* MnFeGe(010) slab in Pmmn, slab thickness = 3.8 Å: PBEsol surface energy σ 2.06 J m⁻²
* YFeF6 in Fm-3m, (110) surface, 8.7 Å film: HSE06 largest atomic spin magnetic moment 4.265 μB
* Pt3Cu4 in I4/mmm, (100) surface, 5.5 Å film: BEEF-vdW electronic density of states near the Fermi level (within about 0.2 eV) 0.738 states/eV per atom
* K2Ag2GeS4(001) slab in Fddd, slab thickness = 5.2 Å: r2SCAN VBM depth below vacuum 5.25 eV
* TiAl5(010) slab in C2/m, slab thickness = 4.3 Å: HSE06 (remark: doubtful: it includes the strain energy of another functional's geometry) surface energy σ 0.93 J m⁻²
* WSi, (101)-oriented film, thickness ≈ 11 Å, Al substituted for the outermost Si: PBEsol electronic density of states near the Fermi level (within about 0.2 eV) 0.501 states/eV per atom
* Y2PdCu3Ga4 in P-4m2: r2SCAN unit cell dimension a 4.117 Å, lattice parameter c 10.11 Å
* ordered HgSe0.75S0.25 in Pm: LDA (remark: doubtful: it includes the strain energy of another functional's geometry) energy relative to the composition-weighted average of HgS and HgSe in their Pnma forms 4.514 meV atom⁻¹
* TaVSi in P-62m: r2SCAN bulk modulus 207 GPa
* TiCu6GeSe8 in I-4m2, P_{Se} center (next to 3 Cu and 1 Ti), 1-in-16 replacement: LDA electronic density of states near the Fermi level (within about 0.4 eV) 0.553 states/eV per atom
* Ni2Cu3Al3 in P-62m, Al_{Ni}^{0} center, 24-atom supercell, referenced to the pure elements: HSE06 (remark: doubtful: it includes the strain energy of another functional's geometry) E_f 1.65 eV
* Si4CSn3 in Cm: MACE-MPA-0 (machine-learned potential) bulk modulus 53 GPa
* Hf2TiSiGe in Pmc2_1: SCAN+rVV10 formation enthalpy -0.80 eV atom⁻¹
* CdSn7O8 in Pmm2: vdW-DF3-opt2 theoretical bandgap 0.00 eV
* Fe2Co3Pd3(11-20) slab in P3m1, slab thickness = 6.6 Å: r2SCAN electronic density of states near the Fermi level (within about 0.2 eV) 0.618 states/eV per atom, spin polarization around the Fermi energy -49.00 %, largest atomic spin magnetic moment 3.341 μB
* ilmenite-type ZnSnO3(11-20) slab in R-3, slab thickness = 5.3 Å: PBEsol conduction band minimum below the vacuum level 5.39 eV
* SnPbGe4Si10 in Amm2: SevenNet-0 (machine-learned potential) bulk modulus 70 GPa
* KLi2AsBr6(11-20) slab in R-3, slab thickness = 13.4 Å: HSE06 theoretical bandgap 3.62 eV
* Y5Fe2 in C2/c: PBEsol electronic density of states near the Fermi level (within about 0.4 eV) 1.050 states/eV per atom
* In4Ga2AlAs7 in Cm, V_{As}^{0} center (site 1 of 7), 42-atom supercell, referenced to the pure elements: PBEsol E_f 2.24 eV
* Zr5Ir3 in P63/mcm, Ti substituting for Zr (8-fold site), 1 in 20: PET-MAD-S 1.6 (machine-learned potential) substitution energy E_sub -0.17 eV
* Ba5Sr4 in I4/mmm, H_{i}^{0} center, supercell of 27 atoms, under barium-rich conditions: r²SCAN+SOC (remark: doubtful: it includes the strain energy of another functional's geometry) E_f -0.81 eV
* ZrTi3V6Ir2 in R3m: PET-MAD-S 1.6 (machine-learned potential) v_t (polycrystal) 2.611 km/s, Θ_D (elastic) 350.1 K
* Ba7BiSb2O2 in I4/mmm, V_{Sb}^{0} center, supercell size: 24 atoms: r²SCAN+D3(BJ) (remark: doubtful) electronic density of states near the Fermi level (within about 0.4 eV) 0.553 states/eV per atom
* CoAgAl2 in I-4m2: r2SCAN cell volume per atom 13.7 Å³/atom
* PbMnBr4 in P2/m: LDA+U hole effective mass m_h* harmonically averaged over directions 0.991 m₀, largest atomic spin magnetic moment 4.606 μB
* CaPt2AlGe in P4/nmm, neutral Ca-on-Al antisite, 30-atom cell: PBEsol electronic density of states near the Fermi level (within about 0.4 eV) 0.515 states/eV per atom
* ordered Hf0.4Zr0.6C(100) slab in C2/m, slab thickness = 14.2 Å: HSE06 electronic density of states near the Fermi level (within about 0.2 eV) 0.287 states/eV per atom
* Bi2S2Se(010) slab in Immm, slab thickness = 5.5 Å: HSE06 VBM depth below vacuum 5.76 eV
* Ti3Te, (111)-oriented film, thickness ≈ 7 Å, Sn substituted for the outermost Ti: HSEsol+SOC theoretical bandgap 0.00 eV
* FeIr2Pt, (100)-oriented film, thickness: approx. 8 Å: LDA electronic density of states near the Fermi level (within about 0.2 eV) 1.206 states/eV per atom, spin polarization around the Fermi energy -13.30 %, largest atomic spin magnetic moment 3.061 μB
* Ti5Se4 in I4/m, Sr_{Ti} center (12-fold site), 1-in-15 replacement: PET-OMat-S (machine-learned potential) substitution energy E_sub 3.33 eV